DFT results

Mg3Hf2TaN6 (C2/m, #12) by DFT (r2SCAN) -> reflectance (450 nm) 23 %, reflectance (550 nm) 16 %, reflectance (633 nm) 12 %, reflectance (650 nm) 11 %
SrMg2In9 (P4/mmm, #123) by DFT (r2SCAN) -> reflectance (450 nm) 82 %, reflectance (550 nm) 85 %, reflectance (633 nm) 87 %, reflectance (650 nm) 87 %
La2YZnO (P4/mmm, #123) by DFT (r2SCAN) -> reflectance (450 nm) 59 %, reflectance (550 nm) 64 %, reflectance (633 nm) 62 %, reflectance (650 nm) 61 %
Ru2AlSn (P4/mmm, #123) by DFT (r2SCAN) -> reflectance (450 nm) 45 %, reflectance (550 nm) 41 %, reflectance (633 nm) 34 %, reflectance (650 nm) 33 %